First-principles data

With r2SCAN, we obtain for Cu5NiSn2 (space group Pmm2) an average bond length from Ni to its 12 closest atoms of 2.680 Å.
Calculations on Co2Ni3Pd3 (space group P2/m) with PBEsol yield an average bond length from Ni to its 12 closest atoms of 2.588 Å and an average bond length from Pd to its 12 closest atoms of 2.592 Å.
With r2SCAN, we obtain for TiNiAl3 (space group Cmcm) an average bond length from Ni to its 12 closest atoms of 2.724 Å.
With r2SCAN, we obtain for Co10CuNi (space group Cm) an average bond length from Ni to its 12 closest atoms of 2.475 Å and an average bond length from Cu to its 12 closest atoms of 2.484 Å.
With r2SCAN, we obtain for Fe2NiPt4In (space group Fmmm) an average bond length from Ni to its 12 closest atoms of 2.748 Å.
Calculations on Ni2PtAg5 (space group Cmmm) with r2SCAN yield an average bond length from Ni to its 12 closest atoms of 2.789 Å.